Simulation summary

r²SCAN gives MoIn4 (Im-3m) a Bader volume averaged over Mo sites of 20.2 Å³ and a Bader volume averaged over In sites of 27.1 Å³.
r²SCAN+rVV10 gives Ba2HgThS5 (Cmc21) an energy above the ground-state hull of 20 meV atom⁻¹, an E_coh of 4.95 eV/atom, a crystal density of 5.87 g/cc and a formation energy with SOC of -1.958 eV/atom.
r²SCAN predicts that NbW7 (P4/mmm) has a bare Drude plasma energy of 6.38 eV, a −ε1/ε2 at 633 nm of 0.02, a percentage of solar radiation absorbed by an opaque slab of 37 %, a visible light transmission (VLT) through a 10 nm film of 19 % and a mean imaginary part of the interband dielectric function from 800 to 2500 nm of 27.
HSE06 predicts that NaRaSc(BO3)2 (R-3) has a computed minimum direct band gap of 5.35 eV, a bandgap calculated with spin–orbit coupling (SOC) of 5.35 eV and a computed SOC-corrected minimum direct gap of 5.35 eV.